## Si(111), with one H on each top Si atom, etch step (*Si)SiH2(OH) + HF(g) + H2O(g) → *SiH + H2O(g) + SiH2F(OH)(g) (HF breaking the last Si-Si back bond, with H2O as the proton's relay), 1.15 nm² cell
HSE06-D3(BJ)//r²SCAN+rVV10 results
remark: not checked against measurements
pre-reaction coadsorption energy of both molecules, negative when bound: -0.90 eV
E_rxn, isolated reactants to isolated products: -1.01 eV
energy of the adsorbed product state with respect to the separated reactants: -1.48 eV
energy to desorb both gaseous products: 0.47 eV

## α-quartz SiO₂(0001) with 9.7 Q2 silanols (OH groups) per nm², etch step (*O)2Si(OH)2 + HF(g) + NH3(g) → (*O)SiF(OH)2 + *OH + NH3(g) (HF breaking the Si-O back bond, with NH3 as the proton's relay), 1.44 nm² cell
HSE06-D3(BJ)//r²SCAN+rVV10 results
remark: not checked against measurements
pre-reaction coadsorption energy of both molecules, negative when bound: -1.19 eV
E_rxn, isolated reactants to isolated products: 0.59 eV
reaction energy from the separated reactants to the separated products, at the best site found: -0.14 eV
energy of the adsorbed product state with respect to the separated reactants: 0.04 eV